DFT results

1. LaW2Ge2C [No. 123]: MS1 density of states within about 0.4 eV of the Fermi energy 0.440 states/eV per atom